Computed values

HSE06 predicts that AlIn4NSb4 [R3m, No. 160] has a density of states within about 0.2 eV of the Fermi energy of 0.111 states/eV per atom. LDA gives Cu3V [P63/mmc, No. 194] a density of states within about 0.2 eV of the Fermi energy of 0.929 states/eV per atom and a maximum local spin moment of 1.806 μB. r2SCAN gives Al3Sb2Se [Immm, No. 71] a density of states within about 0.2 eV of the Fermi energy of 0.232 states/eV per atom, a Voigt–Reuss–Hill shear modulus of 45.40 GPa, an isotropic Young's modulus in the Voigt–Reuss–Hill (VRH) scheme of 111.7 GPa, a Poisson's ratio (Hill) of 0.231, a longitudinal acoustic velocity (polycrystalline average) of 5.083 km/s and an isotropic aggregate VS of 3.008 km/s. r2SCAN+rVV10 gives PdAu [R-3m] (+3% biaxial strain in the (11-20) plane) a density of states within about 0.2 eV of the Fermi energy of 0.633 states/eV per atom and a mean Fermi speed of 5.235 10⁵ m/s. PBEsol gives Ti3Pd2NiGa2Al [Amm2] a density of states within about 0.2 eV of the Fermi energy of 0.688 states/eV per atom. optB88-vdW gives GaMg4Pb5 [P4/mmm, No. 123] a density of states within about 0.2 eV of the Fermi energy of 0.430 states/eV per atom. HISS gives VNb [Pmm2] (remark: doubtful: it relaxed to a cell whose proportions differ from the given one's by over 8%) a density of states within about 0.2 eV of the Fermi energy of 0.946 states/eV per atom. r2SCAN-L gives SrNiZnSi [R3m] a density of states within about 0.2 eV of the Fermi energy of 0.562 states/eV per atom and a mean Fermi speed of 4.676 10⁵ m/s. PBEsol gives Co4Ga3Mo [P4/mmm, No. 123] a density of states within about 0.2 eV of the Fermi energy of 0.635 states/eV per atom, a Voigt–Reuss–Hill shear modulus of 90.51 GPa, an isotropic Young's modulus in the Voigt–Reuss–Hill (VRH) scheme of 238.9 GPa, an elastic modulus C11 of 344.3 GPa, an elastic modulus C12 of 133.2 GPa and an elastic modulus C13 of 199.3 GPa. PBEsol gives KRhF6 [R-3] a density of states within about 0.2 eV of the Fermi energy of 0.839 states/eV per atom, an electron spin polarization in an energy window around EF of -99.98 % and a maximum local spin moment of 1.181 μB. PBEsol predicts that BiCoSbY6 [P-6, No. 174] (+3% biaxial strain in the (10-10) plane) (remark: doubtful: the average over energy may be far from the value at the Fermi level itself, and can even change the other way) has a density of states within about 0.2 eV of the Fermi energy of 1.284 states/eV per atom. vdW-DF3-opt2 gives Pd5PbP [P4/mmm] a density of states within about 0.2 eV of the Fermi energy of 0.412 states/eV per atom. TPSS predicts that CN3Nb2V2 [Cmmm, No. 65] has a density of states within about 0.2 eV of the Fermi energy of 0.571 states/eV per atom. r2SCAN gives MnCo2Tl3 [P4/mmm] a density of states within about 0.2 eV of the Fermi energy of 0.807 states/eV per atom, an electron spin polarization in an energy window around EF of -54.53 % and a maximum local spin moment of 4.180 μB. LDA gives Ag2Co4TaTi [P-4m2, No. 115] a density of states within about 0.2 eV of the Fermi energy of 0.734 states/eV per atom, an electron spin polarization in an energy window around EF of -29.46 % and a maximum local spin moment of 0.192 μB. SCAN predicts that Cr2Ru [Fd-3m, No. 227] (at 3 GPa) has a density of states within about 0.2 eV of the Fermi energy of 0.720 states/eV per atom. r2SCAN gives BaGaO3 [Pm-3m, No. 221] a density of states within about 0.2 eV of the Fermi energy of 1.124 states/eV per atom, a Voigt–Reuss–Hill shear modulus of 47.51 GPa, an isotropic Young's modulus in the Voigt–Reuss–Hill (VRH) scheme of 128.4 GPa, an elastic modulus C11 of 221.1 GPa, an elastic modulus C12 of 104.9 GPa and an elastic modulus C44 of 41.51 GPa. PBEsol predicts that La2IrRu2Ni [C2/m] has a density of states within about 0.2 eV of the Fermi energy of 0.837 states/eV per atom. PBEsol gives AuCa4O5 [I4/m, No. 87] a density of states within about 0.2 eV of the Fermi energy of 0.459 states/eV per atom. PBEsol gives TaMoNiAl [F-43m] a density of states within about 0.2 eV of the Fermi energy of 0.499 states/eV per atom, a mean Fermi speed of 2.407 10⁵ m/s, a Voigt–Reuss–Hill shear modulus of 71.85 GPa, an isotropic Young's modulus in the Voigt–Reuss–Hill (VRH) scheme of 192.4 GPa, an elastic modulus C11 of 289.8 GPa and an elastic modulus C12 of 153.9 GPa. LDA gives CGe2Si [P3m1, No. 156] a density of states within about 0.2 eV of the Fermi energy of 0.271 states/eV per atom. r2SCAN predicts that CdIrSn2 [Cmcm, No. 63] has a density of states within about 0.2 eV of the Fermi energy of 0.320 states/eV per atom. HSE06 gives NbWPtCu [Pmm2] a density of states within about 0.2 eV of the Fermi energy of 0.517 states/eV per atom and a mean Fermi speed of 5.046 10⁵ m/s. r2SCAN+D3(BJ) predicts that ordered TiS1.5Se0.5 [P3m1, No. 156] has a density of states within about 0.2 eV of the Fermi energy of 0.370 states/eV per atom. r2SCAN predicts that Mn2FeAs [F-43m] (-0.5% uniaxial strain along [111]) (remark: doubtful) has a density of states within about 0.2 eV of the Fermi energy of 0.433 states/eV per atom, a mean Fermi speed of 2.733 10⁵ m/s, an electron spin polarization in an energy window around EF of 98.06 % and a maximum local spin moment of 3.004 μB. PBEsol gives AgCoRu [Pmm2, No. 25] a density of states within about 0.2 eV of the Fermi energy of 1.310 states/eV per atom, an electron spin polarization in an energy window around EF of -48.91 % and a maximum local spin moment of 1.765 μB. PBEsol gives As3Ge2Li [Imm2, No. 44] a density of states within about 0.2 eV of the Fermi energy of 0.091 states/eV per atom. rev-vdW-DF2 gives ordered Zr0.5Ti0.5Te2 [P2/m, No. 10] (-2.4% biaxial strain in the (100) plane) (remark: doubtful: the average over energy may be far from the value at the Fermi level itself, and can even change the other way) a density of states within about 0.2 eV of the Fermi energy of 0.385 states/eV per atom. HSE06 gives BaCu2O3 [Cmmm, No. 65] (+1% biaxial strain in the (001) plane) a density of states within about 0.2 eV of the Fermi energy of 0.187 states/eV per atom. LDA predicts that WSnTe4 [Cm] has a density of states within about 0.2 eV of the Fermi energy of 0.573 states/eV per atom. MN12-SX predicts that dihafnium silicide [I4/mcm, No. 140] (+3% uniaxial strain along [100]) has a density of states within about 0.2 eV of the Fermi energy of 0.263 states/eV per atom. GAM gives Ti2MoPt [P4/mmm] a density of states within about 0.2 eV of the Fermi energy of 0.746 states/eV per atom and a mean Fermi speed of 3.385 10⁵ m/s.